DFT results

[r2SCAN+SOC] Pt3Ag2Cu (space group P-3m1), +1% [11-20] uniaxial strain: density of states within about 0.2 eV of the Fermi energy = 0.411 states/eV per atom
[DFT-r2SCAN] Nb2PtAl3 (space group P3m1): density of states within about 0.2 eV of the Fermi energy = 0.683 states/eV per atom
[r2SCAN+SOC] PdCuPO (space group P4/nmm): density of states within about 0.2 eV of the Fermi energy = 0.590 states/eV per atom
[DFT-PBEsol] CaMoAsO6 (space group P312), using the BaMoAsO6 cell parameters: density of states within about 0.2 eV of the Fermi energy = 0.345 states/eV per atom
[DFT-r2SCAN] ordered TiTa2.5Nb0.5 (space group I4/mmm): density of states within about 0.2 eV of the Fermi energy = 1.537 states/eV per atom
[LAK] Pb2CaAsBr2Cl (space group P4/mmm): density of states within about 0.2 eV of the Fermi energy = 0.053 states/eV per atom
[mBEEF] MnCo (space group Pmma): density of states within about 0.2 eV of the Fermi energy = 0.760 states/eV per atom, mean Fermi speed = 3.364 10⁵ m/s
[DFT-r2SCAN] MnAu2Ga (space group Fm-3m), +2.4% [110] uniaxial strain: density of states within about 0.2 eV of the Fermi energy = 0.359 states/eV per atom, mean Fermi speed = 9.185 10⁵ m/s, spin polarization ratio near the Fermi energy = -21.06 %, maximum local spin moment = 4.231 μ_B
[r2SCAN+SOC] Zn4Pt2InAl (space group P-6m2): density of states within about 0.2 eV of the Fermi energy = 0.233 states/eV per atom
[WC] Nb3Ni (space group Pm-3n), on the lattice of Nb3Pt: density of states within about 0.2 eV of the Fermi energy = 1.209 states/eV per atom, maximum local spin moment = 0.000 μ_B
[DFT-r2SCAN] Mo3Ru (space group Immm): density of states within about 0.2 eV of the Fermi energy = 0.885 states/eV per atom, mean Fermi speed = 4.401 10⁵ m/s, direction-averaged ωp = 6.201 eV, ρ × λ (directional average) = 7.070 10⁻¹⁶ Ω m²
[DFT-PBEsol] Fr2ZnF5 (space group P4/mmm), +1% [110] uniaxial strain (remark: doubtful: the average over energy may be far from the value at the Fermi level itself, and can even change the other way): density of states within about 0.2 eV of the Fermi energy = 0.890 states/eV per atom
[vdW-DF-cx] MgLaIr2Ge2 (space group P-3m1): density of states within about 0.2 eV of the Fermi energy = 0.499 states/eV per atom
[DFT-r2SCAN] ScPt5Si (space group P4/mmm): density of states within about 0.2 eV of the Fermi energy = 0.318 states/eV per atom
[DFT (LDA)] BiInSb2Te6 (space group R3m): density of states within about 0.2 eV of the Fermi energy = 0.080 states/eV per atom
[OFR2] Pt3Zn2Sb (space group P-3m1), using the Rh3Zn2Sb cell parameters: density of states within about 0.2 eV of the Fermi energy = 0.345 states/eV per atom
[r2SCAN+rVV10] CuV2Te4 (space group C2/m): density of states within about 0.2 eV of the Fermi energy = 0.411 states/eV per atom, spin polarization ratio near the Fermi energy = 25.46 %, maximum local spin moment = 2.089 μ_B
[DFT (LDA)] Co2Ga2Ge (space group P-3m1): density of states within about 0.2 eV of the Fermi energy = 0.655 states/eV per atom
[OFR2] NaHfS2 (space group R-3m): density of states within about 0.2 eV of the Fermi energy = 0.332 states/eV per atom, mean Fermi speed = 6.058 10⁵ m/s
[BEEF-vdW] Hf2Mo (space group P-3m1): density of states within about 0.2 eV of the Fermi energy = 1.229 states/eV per atom, GH = 40.31 GPa, Young's modulus E in the Hill approximation = 110.3 GPa, c11 = 199.9 GPa, c12 = 136.9 GPa, c13 = 91.84 GPa
[vdW-DF] hexagonal Sb2Te (space group P-3m1), +0.8% uniaxial strain along [1-100]: density of states within about 0.2 eV of the Fermi energy = 0.071 states/eV per atom, energy relative to the unstrained structure = 0.496 meV per atom, σ (uniaxial, tension positive) = 0.339 GPa
[DFT-HSE06] Nb2Ni3Co (space group R-3m), at 2.5 GPa: density of states within about 0.2 eV of the Fermi energy = 1.021 states/eV per atom
[DFT-HSE06] ZrCo2P2 (space group P-3m1), +3% [11-20] uniaxial strain, lateral dimensions fixed: density of states within about 0.2 eV of the Fermi energy = 0.437 states/eV per atom, energy relative to the unstrained structure = 11.35 meV per atom, σ (uniaxial, tension positive) = 8.777 GPa
[r2SCAN+SOC] IrRhIn2 (space group Pmmm): density of states within about 0.2 eV of the Fermi energy = 0.306 states/eV per atom, mean Fermi speed = 6.358 10⁵ m/s
[DFT-r2SCAN] TaSnSe2 (space group P-6m2): density of states within about 0.2 eV of the Fermi energy = 0.350 states/eV per atom, mean Fermi speed = 5.555 10⁵ m/s, direction-averaged ωp = 4.111 eV, bare in-plane plasma frequency ωp,ab = 4.760 eV, Drude plasma energy ħω_p along the c axis = 2.319 eV, ρ × λ (directional average) = 22.05 10⁻¹⁶ Ω m²
[TASK] CuIr3 (space group Cmmm), -1.2% [100] uniaxial strain: density of states within about 0.2 eV of the Fermi energy = 1.315 states/eV per atom, mean Fermi speed = 3.747 10⁵ m/s
[r2SCAN+SOC] TiNbIn (space group I4mm), using the HfNbIn cell parameters: density of states within about 0.2 eV of the Fermi energy = 1.195 states/eV per atom, mean Fermi speed = 2.385 10⁵ m/s
[r2SCAN+D3(BJ)-ATM] ZrTa3C4 (space group I4/mmm): density of states within about 0.2 eV of the Fermi energy = 0.281 states/eV per atom
[DFT-PBEsol] Ba2N2F (space group C2/c), (001) in-plane biaxial strain of +2%: density of states within about 0.2 eV of the Fermi energy = 0.403 states/eV per atom, energy relative to the unstrained structure = 2.811 meV per atom, average in-plane stress (tensile positive) = 0.909 GPa
[r2SCAN+rVV10] HfPt2Se6 (space group P-3m1), at 8 GPa: density of states within about 0.2 eV of the Fermi energy = 0.125 states/eV per atom
[DFT-HSE06] LaRh2AsP (space group I4mm): density of states within about 0.2 eV of the Fermi energy = 0.614 states/eV per atom
[DFT-PBEsol] TiNb2Mo (space group F-43m): density of states within about 0.2 eV of the Fermi energy = 1.470 states/eV per atom, mean Fermi speed = 4.511 10⁵ m/s, GH = 34.67 GPa, Young's modulus E in the Hill approximation = 97.90 GPa, c11 = 265.3 GPa, c12 = 145.2 GPa